At the DFT (r2SCAN) level, YWN$_{3}$ (Ama2, No. 40) shows a cohesive energy with spin-orbit coupling of 6.39 eV/atom.